galena (lead(II) sulfide) (Fm-3m, no. 225) was studied in r²SCAN, where its lattice constant a equals 5.973 Å. In the lab, PbS (Fm-3m) shows a = 5.936 Å (galena).
A (010) slab of orthorhombic HfTi2GeO8 (Immm, no. 71) (9.7 Å thick layer) was studied in HSE, where its electron affinity equals 5.25 eV.